Calculated properties

We ran GGA-PBEsol on NaICl2 [R-3m] (remark: doubtful: the cell is unstable against strain in DFT) and found that its elastic constant C11 is 11.39 GPa, its elastic constant C12 is 24.76 GPa, its elastic constant C13 is 4.77 GPa, its elastic constant C33 is 19.07 GPa and its elastic constant C44 is 7.40 GPa.